First-principles data

Task: estimate the AM05 result for the neutral Zr self-interstitial ($\mathrm{Zr_{i}}$) in Zr$_3$TiWSi$_3$ (P$\bar{6}$c2, No. 188) (32-site supercell).
Answer: density of states within about 0.4 eV of the Fermi level 0.586 states/eV per atom

Q: What does MS0 give for Si replacing C ($\mathrm{Si_{C}}$) in W$_2$Cr$_2$CN$_3$ (P$\bar{6}$m2, No. 187) (1/4 substitution)?
A: The density of states within about 0.4 eV of the Fermi level is 0.495 states/eV per atom.